| Formula | Symmetry | Case | Theory | Remark | Electronic density of states near the Fermi level (within about 0.4 eV) [states/eV per atom] |
|---|---|---|---|---|---|
| CuBa2O2F2 | I4/mmm | - | N12 | - | 0.124 |
| Pd2ZrSi2 | I4/mmm | - | r2SCAN+rVV10 | - | 0.479 |
| TiSb | P213 | - | HSE12s | - | 0.443 |
| Ga7Ni5Sc | Imm2 | silicon-for-gallium substitution (next to 7 Ga, 6 Ni and 1 Sc), 7.14% Si doping | BEEF-vdW | doubtful: the average over energy may be far from the value at the Fermi level itself, and can even change the other way | 0.487 |